Calculated properties

Co(SO4)F (P-1) by r²SCAN+U -> average on-site force constant of Co 277 N/m, average on-site force constant of S 1129 N/m, average on-site force constant of O 361 N/m, average on-site force constant of F 121 N/m
MoAl6Sr4O16 (#119) by r2SCAN -> isotropic average of the electronic dielectric tensor 2.65
Ag2SiP2 (I-42d) by HSE06 with spin–orbit coupling -> 300 K intrinsic carrier concentration 2.6e+13 per cm³, 600 K intrinsic carrier concentration 3.1e+16 per cm³, 900 K intrinsic carrier concentration 4.4e+17 per cm³
TiAgF5 (#71) by HSE06 -> ε∞ 2.48, index of refraction (n) 1.57, optical anisotropy Δn 0.087, reflectivity below the band gap 0.050, αe 8.69 Å³ per formula unit
Ca4Al6O13 (I-43m), O 1s core level by HSE06 -> binding energy below the valence band edge 526.62 eV
RuCa2H6 (#225), n-type carriers by HSE06 with spin–orbit coupling -> S at carrier concentration 1e+18 cm⁻³ and T = 600 K -633 μV/K, S at carrier concentration 1e+19 cm⁻³ and T = 600 K -435 μV/K, S at carrier concentration 1e+20 cm⁻³ and T = 600 K -243 μV/K, S at carrier concentration 1e+21 cm⁻³ and T = 600 K -87 μV/K
Li9NS3 (#221), T/K = 300 by r2SCAN -> κL 3.6 W/(m K), lattice contribution to thermal conductivity in the isotopically pure limit 3.6 W/(m K), lattice thermal conductivity at a crystallite size of 100 nm 3.1 W/(m K), lattice thermal diffusivity (D_lat) 1.4 mm²/s, isochoric heat capacity Cv 2.61 MJ/(m³ K), heat-capacity-weighted relative anharmonic linewidth (% of phonon frequency) 5.7
UCa2K3O6 (#12) by r²SCAN+U -> average vibrational frequency of the potassium atoms 144 cm^-1, average vibrational frequency of the calcium atoms 232 cm^-1, average vibrational frequency of the uranium atoms 150 cm^-1, average vibrational frequency of the oxygen atoms 350 cm^-1